The reaction MoCp2H2 → MoH(C5H5)2* + H* (MoCp2H2 = bis(cyclopentadienyl)dihydridomolybdenum) on bare W(110) (1.13 nm² cell) was studied in r2SCAN+rVV10, where its Mo–H separation at the saddle point for the bond that breaks equals 2.65 Å, its lower limit on the imaginary-mode wavenumber at the TS equals 565 cm-1 and its ΔE_ZPE of the transition state with respect to the isolated reactants equals -0.23 eV.

a ferroelectric Pca2_1 Hf₀.₅Zr₀.₅O₂(001) film sandwiched between Mo(110) electrodes under short-circuit conditions (8 cation planes thick, ordered alloy, bcc Mo strained to fit the film, abrupt single-domain model, polarization counted from cubic fluorite, with 1/2 O removed and 1/2 F added for each outermost cation at its top interface, at the bottom electrode) was studied in TASK on r2SCAN+rVV10 geometries (remark: the same calculation in r2SCAN+rVV10 missed its lab check; includes any change in the interface's bonding), where its electron barrier change ΔΦn upon polarization switching (away from the electrode minus toward it) equals 0.23 eV.

An O atom (bonded to 1 Al at 1.82 Å, 1 Ga at 1.90 Å and 1 In at 2.27 Å; bonded to the added Al; 6.5 Å into the amorphous InGaZnO4 from the interface) at Al on Ga's site with added H (charge +1; 6.1 Å into the amorphous InGaZnO4 from the interface) in a stack of amorphous InGaZnO₄ with an amorphous HfO₂ overlayer was studied in r2SCAN ΔSCF on HSE06 geometries (remark: atoms' shifts narrowly missed their lab check; one small model of the interface), where its ΔEB(O 1s) relative to the same atom in the defect-free system equals 0.44 eV.

A surface Al atom (bonded to 6 Ru and 2 Al, and to F of the adsorbate; level with the adsorbate-free surface's top heavy atom; one of 2 alike) beside reacted F2 (split into 2 × F (on Al and Ru)) on clean RuAl(110) surface (coverage 1.00 per nm²) was studied in r2SCAN on r2SCAN+rVV10 geometries (remark: other products may be lower), where its ground-state q_Bader(Al) equals 1.99 e and its atoms-in-molecules (AIM) charge on Al with the core vacancy present and its charge counted equals 0.85 e.

Within ωB97M-V/SMD//B3LYP-D4, the aqueous-phase hydrolysis of the Ga-Sb linkage by H₃O⁺ in the GaCl₂(H₂O)-SbH₂ cluster representing GaSb (3 further explicit waters, etchant at 1 mol/L, hydrolysis) (remark: this method missed its lab check; the metal has fewer neighbors than in many solids, so may react far more easily than its film; the metal may hold too few waters; ωB97M-V's barriers on metals are below measured ones) is found to have an in vacuo electronic energy contribution to the free energy of activation at 25 °C of 32.1 kJ/mol, a solvation contribution to the Gibbs free energy of activation (implicit solvent, 25 °C) of 3.2 kJ/mol, a ΔZPE term of the free-energy barrier ΔG‡ at 25 °C of -2.8 kJ/mol, a thermal enthalpy contribution to ΔG‡ at 25 °C of -3.8 kJ/mol and a −TΔS‡ at 25 °C of 62.1 kJ/mol.

Within scalar-relativistic PBE0, the helium–barium neutral-atom pair in isolation (lowest electronic state found, head-on collision, by centre-of-mass energy) (remark: not checked against measurements) is found to have an internuclear separation at closest approach for E = 1 eV of 2.067 Å, an internuclear separation at closest approach for E = 3 eV of 1.716 Å, an internuclear separation at closest approach for E = 10 eV of 1.354 Å, an internuclear separation at closest approach for E = 30 eV of 1.022 Å, an internuclear separation at closest approach for E = 100 eV of 0.718 Å and an internuclear separation at closest approach for E = 300 eV of 0.4878 Å.

A free-standing 0.21 nm thick (111) film of Cu [Fm-3m] (1 atomic layer, 300 K, current along [10-1]) was studied in RPBE on rescaled r2SCAN geometries (remark: not checked against measurements), where its ballistic electrical conductance per unit width with a rigid -0.2 eV shift of the Fermi level equals 3.38 G₀/nm, its ballistic electrical conductance per unit width with a rigid -0.1 eV shift of the Fermi level equals 3.43 G₀/nm, its ballistic electrical conductance per unit width with a rigid +0.1 eV shift of the Fermi level equals 3.51 G₀/nm and its ballistic electrical conductance per unit width with a rigid +0.2 eV shift of the Fermi level equals 3.54 G₀/nm.

one Kr atom on free-standing graphene with a ten-atom hole (two fused rings) whose 8 rim atoms each carry one H (at the transition state for passing through) was studied in r2SCAN+rVV10, where its maximum displacement magnitude u_max among sheet atoms equals 1.21 Å, its substrate deformation energy equals 0.28 eV and its M_tot (spin) equals 0.00 Bohr magnetons.

An interstitial Pd atom in α-Si₃N₄ [P31c] was studied in DD-RSH-CAM (remark: a lower state may be missing; this method missed its lab check on levels), where its 0–0 transition energy for electron capture starting from charge state +1 equals 4.30 eV, its lattice relaxation energy for electron capture by the +1 charge state equals 0.89 eV, its average phonon energy for electron capture in charge state +1 equals 75 meV, its HR factor S, lower limit (e⁻ capture, charge state +1) equals 11.9, its classical barrier for electron capture by multiphonon emission at a center of charge +1 equals 3.26 eV and its Eem (radiative e⁻ capture, initial charge +1) equals 3.41 eV.

an extra V atom in amorphous WN (relaxed from the largest voids, mean over sites) was studied in DFT-r2SCAN (remark: a learned potential made the glass), where its QTAIM charge of V at the saddle point of the hop with the smallest migration barrier equals 1.48 e, its Bader volume of V at the saddle point of the lowest-barrier hop equals 9.5 Å^3, its magnetic moment of V at the easiest hop's saddle equals 0.9 Bohr magnetons and its nearest-neighbor distance of V at the saddle point of the lowest-barrier hop equals 1.90 Å.

The initial uptake of HfCl4 after the inhibitor benzotriazole (100 Pa; a full layer wherever it stays) on clean W(110) compared with amorphous SiO₂ with an OH density of 4.1 nm⁻² (precursor at 10 Pa) was studied in transition-state theory on rev-vdW-DF2//r2SCAN+rVV10 (no better than guessing on published processes) (remark: this method missed its lab check on sticking probabilities; first steps on ideal surfaces, not a film's selectivity; one patch of a glass that a learned potential made; the limits are for a further step that takes 1 s or no time; the slab has a lower form; this approach missed its lab check on selectivity; uptake on SiO2 may be too low; uptake on W(110) may be too high), where its log10 uptake-rate ratio, W(110) over SiO₂, at 250 °C (lower bound) equals 0.7, its log10 uptake-rate ratio, W(110) over SiO₂, at 350 °C (lower bound) equals -1.6, its upper limit of log10 of the uptake rate on W(110) over that on SiO₂ at 250 °C equals 3.3 and its upper limit of log10 of the uptake rate on W(110) over that on SiO₂ at 350 °C equals 3.4.

P incorporated on the As sublattice in alpha-As₂Se₃ (on the 4e site with 3 Se neighbours at a mean 2.42 Å) was studied in r2SCAN+rVV10 with HSE06 band edges, where its single stable charge state of the dopant equals 0.00 e.